Crystal  Symmetry  Case  Method  Result
(100)-oriented BaSrCdAs₂ surface  Cmc2₁  9.0 Å thick  HSE06  avg. NN distance r_NN 2.840 angstrom; z_max − z_min of the slab's atomic positions 7.151 angstrom; minimum interatomic distance 2.621 angstrom
(001)-oriented Pt₂Au₃Ag₂ surface  C2/m  17.0 Å thick  HSE06  electron work function 4.72 eV
gamma′-Ni3Al  Pm-3m  (311) surface, 6.4 Å film  r²SCAN  net magnetization 0.23 μB/atom
La₃Pt₄Ge₂  C2/m  -  PBEsol  E_form -1.03 eV atom⁻¹